At the r2SCAN ΔSCF on r2SCAN+rVV10 geometries level, a C atom (in C8H24N4Ta; bonded to 3 H and N; one of 8 alike) of the adsorbed product of the step O-H* + Ta(NMe2)5 → O-Ta(NMe2)4* + HNMe2 on amorphous Ta2O5 with 4.7 OH per nm² (coverage 0.79 per nm²) (remark: not checked against measurements; one small patch, and a learned potential made the glass; the surface is metastable, as it has a lower form; the product may have lower forms) shows a C 1s core-level shift vs. C bonded to 3 H and N in gas-phase Ta(NMe2)5 of -0.94 eV, an initial-state part of the C 1s shift (relative to C bonded to 3 H and N in gaseous Ta(NMe2)5) of 0.16 eV and a final-state (screening) part of the C 1s shift (relative to C bonded to 3 H and N in gaseous Ta(NMe2)5) of -1.10 eV.
According to TASK on r2SCAN geometries, cubic SrTiO3 (Pm-3m) with Ce on 3.7% of the Ti sites (6.2×10²⁰ cm⁻³) (periodic array of neutral dopants, at the undoped r2SCAN lattice, no spin-orbit coupling) (remark: not checked against measurements; forms that distort the whole host were lower) has a doping shift ΔEv of the lowest-energy component of the split VB edge of -0.072 eV, a VBM spectral weight (lowest split component) of 10 %, a dopant-induced energy shift of the second-lowest-lying state split from the valence-band edge of -0.015 eV and a second-lowest-sublevel spectral weight of the split valence band edge Ev of 89 %.
According to HISS, the N-decorated V_O near the interface between Al2O3 and cation-terminated In0.5Ga0.5As(001) (0.1 Å into In0.5Ga0.5As from interface 1 (cation-terminated top (001) face of In0.5Ga0.5As, in contact with Al2O3)) (remark: one site in one model; includes a wider rearrangement of the stack; not checked against measurements) has an E_pass (vs. N2 molecules, EF at In0.5Ga0.5As midgap, exothermic if negative) of 0.90 eV and a passivation energy E_pass (NH3 in, 3/2 H2 out, negative = exothermic) at midgap Fermi level of In0.5Ga0.5As of 2.13 eV.
At the DFT-HSE06 level, interstitial H in the near-interface region of the SiO2/GaN(1-100) system (z = 2.9 Å into a-SiO2 (z = 0 at interface 2), nearest bonded atoms 1 O at q = +1 and 2 Ga at q = -1) (remark: one site in one model; one charge is only metastable; its depth differs with its charge; this method missed its lab check; includes rebonding) shows a 1D configuration coordinate offset ΔQ, charge states +1/0 of 4.3 amu^½ Å.
At the binary-encounter-Bethe (BEB) theory on G0W0 levels//ωB97X-D3(BJ) level, gaseous Pt(CO)2(SMe2) (name: dicarbonyl(dimethyl sulfide)platinum) (remark: not checked against measurements) shows a Maxwellian EII rate coefficient at kT_e = 2 eV of 1.1e-15 m³/s, a Maxwellian EII rate coefficient at kT_e = 3 eV of 7.1e-15 m³/s, a Maxwellian EII rate coefficient at kT_e = 5 eV of 3.8e-14 m³/s and a Maxwellian EII rate coefficient at kT_e = 10 eV of 1.8e-13 m³/s.
According to HSE06 on r2SCAN geometries, a Zn atom (bonded to 4 O at 1.94 to 2.04 Å) in amorphous In-Zn oxide (In:Zn = 2:1) (defect-free, quenched sample 4) (remark: such values missed their lab check; a learned potential made the glass) has a ⁶⁷Zn NMR quadrupolar coupling parameter C_Q of 23.1 MHz.
At the rev-vdW-DF2//r2SCAN+rVV10 level, the reaction HI(g) → I(surface) + 1/2 H2(g) on restructured C54 TiSi2(001) with 5.1 I nm⁻² adsorbed on the initially bare surface (lateral cell area of 1.57 nm²) (remark: not checked against measurements; a rebuilt layer, which a real surface needn't reach) shows a mean ΔE_rxn from zero up to this coverage of -2.02 eV.
According to LAK on r2SCAN geometries, InP (space group F-43m) doped with 3.1×10²⁰ cm⁻³ Hg occupying 1.56% of the In sublattice (without spin-orbit coupling, r2SCAN+rVV10 cell size and shape kept as before doping, periodically spaced neutral dopants) (remark: the same calculation in HSE06 missed its lab check) has a ΔEBM (pristine host, rigid-band model, equal hole density) of 0.209 eV, an optical m* (undoped host, RBA, same hole density p) of 0.537 mₑ and an unscreened plasma energy of the undoped host in the rigid-band approximation at the same hole concentration of 0.887 eV.
At the DFT-PBEsol level, the band of the umbrella of CH3 bonded to C (mixed with the wag of CH2 bonded to C and N; 3 modes per cell) at the reacting site after the step N-H* + Hf(NEtMe)4 → N-Hf(NEtMe)3* + HNEtMe on Si(100)-(2×1) with 0.5 ML NH2 and 0.5 ML H (one of each on every dimer, NH2 all on one side of the row) (lateral cell size 1.2 nm²) (remark: not checked against measurements; the product may have lower forms) shows an IR intensity per cell with the field normal to the surface of 10 km/mol.
According to transition-state theory on r2SCAN+rVV10, the reaction Ge-Se + HF → Ge-F + H-Se of one molecule with one Ge-Se bond in amorphous GeSe2 (at one 2.4 Å bond picked for a low product, with the attacked Ge bonded to 4 Se, and the leaving Se to 2 Ge at an angle of 79° to the bond) (remark: not checked against measurements; a learned potential made the glass; the highest of 2 saddles; no tunnelling or back reaction) has a log10 prefactor (s⁻¹, incl. ZPE term, 900 °C) of 12.4.
According to DFT-HSE06, a V_O–2H complex near the o-HfO2(100)/a-SiO2 interface (0.3 Å beyond interface 1, inside orthorhombic HfO2) (remark: one site in one model) has a total spin magnetisation in charge state +1 of 1 Bohr magnetons and a largest Hirshfeld atomic magnetic moment, on Si, in charge state +1 of 0.35 Bohr magnetons.
According to r2SCAN+rVV10 on rev-vdW-DF2 geometries, an ordered monolayer of the thiol C10H5F17S (R-SH → RS* + ½ H2, R = 1H,1H,2H,2H-perfluorodecyl) on unmodified niobium (110) (Γ = 2.61 molecules nm⁻², 1/cell) (remark: not checked against measurements) has an energy of reaction per attached molecule starting from the unfunctionalised substrate and the gas (negative if downhill) of -3.77 eV and a work function of the surface without the monolayer of 4.68 eV.
At the r2SCAN on r2SCAN+rVV10 geometries level, a surface O atom (bonded to 3 La, and to Si of the adsorbate; 0.7 Å above the adsorbate-free surface's top heavy atom; one of 2 alike) beside reacted Si2Cl6 (split into Cl4Si2 (on La and O) and 2 × Cl (on La)) on bare hexagonal La2O3(0001) (coverage 0.83 per nm²) (remark: other products may be lower) shows a Bader charge on O in the ground state of -1.55 e and a full span of initial-state O 1s XPS shifts within the set of like atoms (highest − lowest) of 0.12 eV.
According to r2SCAN+rVV10, an antiparallel bilayer of MgBr2 on ZrSe2 sliding from AbC AcB to AbC BaC stacking (sites lettered from the bottom, anions in capitals, strained to a common lattice) (remark: not checked against measurements) has an interlayer sliding energy barrier Eb from AbC AcB stacking order of 15.97 meV per unit cell, an areal sliding energy barrier out of AbC AcB stacking of 1.276 meV Å⁻², an interlayer sliding energy barrier Eb from AbC BaC stacking order of 8.18 meV per unit cell and a τ_max for interlayer sliding out of AbC AcB stacking of 270 MPa.
According to r2SCAN+rVV10, the removal of one surface atom as GeI2(g) on initially bare Ge(100), with buckled dimers (p(2×2)), after adsorbing 7.8 I per nm² (1.28 nm² cell) (remark: not checked against measurements; a rebuilt layer, which a real surface needn't reach; an upper bound) has a minimum removal energy over the sites sampled, any ligands coming from the surface of 0.99 eV.
According to DFT-r2SCAN, the Ca-H pair (Ca_Y–H_i) in cubic yttria (charge 0, C1 symmetry, local vibrational mode: the 2nd highest of 3, a bend or wag of H across its bond to O) has a kinetic energy distribution (KED) fraction for the H atom in the defect of 0.95, a fraction of the mode's kinetic energy on one O atom 0.98 Å from the defect H atom of 0.02 and an angular deviation from ⟨110⟩ of the motion of the hydrogen atom in the defect of 18 °.
According to HSE06 band edges on the r2SCAN+rVV10 line-up, a zero-bias junction of w-Al0.67Sc0.33N(0001) with Ti-terminated TiN(111) on both sides (8 cation planes thick, ordered alloy with zigzag chains of the rarer cation, rock-salt TiN strained to fit the film, single domain, with 1/3 F added for each outermost cation at its top interface, polarized away from the top interface) (remark: this method missed its lab check; the electrode is strained by up to 5.6%; an interface reacted; a band edge is near the Fermi level in r2SCAN+rVV10, so carriers may spill into the film) has a conduction-band offset from the electrode Fermi level (P away from the interface) of 0.64 eV, an n-type Schottky barrier with polarisation pointing towards the interface of 2.13 eV, a p-type SBH (polarization away from the interface) of 3.57 eV and an EF − EV at the interface that the polarisation points towards of 2.08 eV.
According to ωB97X-D3(BJ), gaseous MoH2(EtCp)(SiH3) has a total dipole moment of 2.45 D.
According to DFT-r2SCAN, C on O's site with added H near the interface of amorphous SiO2 on amorphous InGaZnO4 (4.0 Å into the amorphous InGaZnO4 from interface 1) (remark: one site in one model; one charge is only metastable; the glass itself may hold the carrier; the passivant doesn't stay bonded at the defect; includes a wider rearrangement of the stack; an unsure charge correction; its depth differs with its charge; the same calculation in HSE06 missed its lab check) has an ε(+7/+5) − E_VBM, a-InGaZnO4 of 1.54 eV and an ε(+6/+5) − E_VBM, a-InGaZnO4 of -0.08 eV.
At the LAK on r2SCAN geometries level, an O atom (bonded to 4 Zn; 2.93 Å from the defect) at an O vacancy with one H 2.8 Å away (charge -1; as H on metal; the missing O was bonded to 1 Ga and 2 Zn; the metals nearest to the vacant site are Zn at 1.5 Å, Ga at 1.6 Å, Zn at 1.9 Å, Zn at 3.2 Å and Zn at 3.5 Å) in amorphous Ga-Zn-O with Ga:Zn = 1:5 (remark: such values missed their lab check; a learned potential made the glass; metals trap two of the electrons, and in HSE06 such forms are almost never as stable as charge +1) shows a C_Q (e²qQ/h) of ¹⁷O of -0.89 MHz.
According to transition-state theory on HSE06-D3(BJ)//r2SCAN+rVV10, the reaction O-AlEt2* + H2O2 → O-AlEt(OEt)* + H2O (oxidant's insertion; following O-H* + AlEt3 → O-AlEt2* + C2H6; the grafted Al is bonded to one O and one OH of the surface) on hydroxylated α-Al2O3(0001), with 15.3 bridging OH per nm² (1.37 nm² cell) (remark: not checked against measurements) has a log10 r (r in s⁻¹ per free site), from the gas phase at 1 Torr and 100 °C of 1.8, a log10 r (r in s⁻¹ per free site), from the gas phase at 1 Torr and 200 °C of 1.6, a log10 r (r in s⁻¹ per free site), from the gas phase at 1 Torr and 300 °C of 1.6, a log10 r (r in s⁻¹ per free site), from the gas phase at 1 Torr and 400 °C of 1.5, a log10 of the rate constant in s⁻¹ from the adsorbed state at 100 °C of 3.0 and a log10 of the rate constant in s⁻¹ from the adsorbed state at 200 °C of 5.0.
At the DFT-r2SCAN level, orthorhombic zirconium dioxide (Pca21) (polar orthorhombic, axes b < c < a, shear on the (110) plane along [001], other stress components relaxed) (remark: past the peak, where the crystal may have given way) shows a τ_true(γ = 8.3%) of 5.35 GPa.
At the TASK level, interstitial carbon close to the interface of Al2O3 with the (0001) face of 4H-SiC (0.6 Å from interface 2 on the amorphous Al2O3 side, C face (000-1) of 4H-SiC, q = +2: 1 C + 1 O bonds, q = -4: 1 Al + 1 C + 1 O bonds) (remark: one site in one model; a metastable level in HSE06; includes a wider rearrangement of the stack; the same calculation in HSE06 missed its lab check) shows a 0/-1 trap level above the valence band edge of 4H-SiC of 2.69 eV.
At the DFT-r2SCAN level, vacancy-mediated migration of Cd in tetragonal molybdenum disilicide (I4/mmm) (on the Si sublattice, in a pair with one Si vacancy) (remark: not checked against measurements; may not be converged with the cell's size) shows a solute–vacancy binding enthalpy at 0 K (positive when the pair is bound) of -0.12 eV.